Q: What does rev-vdW-DF2 give for H<sub>2</sub> adsorbed on Si-terminated TaSi<sub>2</sub>(10-12) precovered with 9.2 Cl per nm² (1.53 nm² cell) (remark: the surface itself rearranges; the layer rearranges into a lower form than its reference; may include a further rebuilding of the surface; the layer is metastable)?
A: The H–H bond distance in the adsorbate is 0.75 Å.